{"formula": "monoclinic InGa₆As₄Sb₃", "sg": "#8", "xc": "r²SCAN+D3(BJ)-ATM", "formation energy [eV per atom]": -0.3}
{"formula": "monoclinic CsKLi₂ZrS₄", "sg": "#3", "xc": "r²SCAN+SOC", "formation energy [eV per atom]": -1.6}
{"formula": "orthorhombic NbNi₂", "sg": "#71", "xc": "LAK", "remark": "doubtful: it includes the strain energy of another functional's geometry", "formation energy [eV per atom]": -0.1}
{"formula": "tetragonal CsMg₄As₃", "sg": "#123", "xc": "MS0", "formation energy [eV per atom]": -0.7}
{"formula": "orthorhombic Ti₂CuAl", "sg": "#38", "xc": "PET-OMAD-S (machine-learned potential)", "formation energy [eV per atom]": -0.2}
{"formula": "monoclinic TaTiGe₂Si₂", "sg": "#5", "xc": "OFR2", "remark": "doubtful: it includes the strain energy of another functional's geometry", "formation energy [eV per atom]": -0.4}
{"formula": "Cu2In", "sg": "P4/nmm", "xc": "r²SCAN+SOC", "formation energy [eV per atom]": 0.0, "observed": "Cu2In (η, P63/mmc): formation enthalpy -24 kJ/mol, or -0.0829 eV/atom"}
{"formula": "AuAgSb4", "sg": "P2/m", "xc": "r2SCAN", "formation energy [eV per atom]": 0.1}
{"formula": "Ti2FeH2", "sg": "I4/mmm", "xc": "LDA", "formation energy [eV per atom]": -0.6}
{"formula": "monoclinic Bi₃SbO₂Te₄", "sg": "#8", "xc": "r²SCAN+D3(BJ)-ATM", "remark": "doubtful: it includes the strain energy of another functional's geometry", "formation energy [eV per atom]": -0.5}
{"formula": "Cs2OsZnC6N6", "sg": "Fm-3m", "xc": "PBEsol", "formation energy [eV per atom]": -0.2}
{"formula": "LiMgPdSn-type CrFeCoGa", "xc": "PET-OMat-S (machine-learned potential)", "formation energy [eV per atom]": 0.0}
{"formula": "rhombohedral Zn₂ScAl₃O₈", "sg": "#166", "xc": "r2SCAN", "formation energy [eV per atom]": -2.9}
{"formula": "TaCu3", "sg": "Fm-3m", "xc": "TM", "formation energy [eV per atom]": 0.1}
{"formula": "monoclinic In₂H₂O₂SeS", "sg": "#6", "xc": "SevenNet-0 (machine-learned potential)", "formation energy [eV per atom]": -1.0}
{"formula": "tetragonal SnGe₃C₆", "sg": "#119", "xc": "r2SCAN", "formation energy [eV per atom]": 0.9}